Computed values

compound; space group; system; theory; remark; surface energy [J/m2]
La6Ni6P16S; Cm; (010) face, no spin; r2SCAN; -; 1.09
BeO; Pnma; (100) face; r2SCAN+rVV10; -; 1.33
CdGeO3 perovskite; Pnma; (111) surface; r2SCAN; -; 1.05
Li2NiSn; F-43m; (331) face, no spin; r2SCAN; -; 0.92
Na2YSbO; P4/mmm; (110) face; r2SCAN; -; 0.74
CaMn2Nb3O9; P3c1; (10-14) face; r2SCAN; -; 1.09
TaPtGa; F-43m; (111) surface; r2SCAN; may be polar; 2.13
Sr4Al6WO16; I-4; (121) face; r2SCAN; -; 1.20